First-principles data

With LAK on r2SCAN geometries, we obtain for a Ga atom (bonded to 4 O; 3.69 Å from the defect) at an O vacancy (charge +2; the missing O was bonded to 1 Ga and 2 Zn; nearest metals Ga at 2.5 Å, Zn at 2.8 Å, Zn at 2.9 Å, In at 3.0 Å and Ga at 3.7 Å) in a-InGaZnO₄ (low density, 4.75 g/cc) (remark: such values missed their lab check; a learned potential made the glass) a ⁷¹Ga quadrupole coupling constant (C_Q) of -19.3 MHz.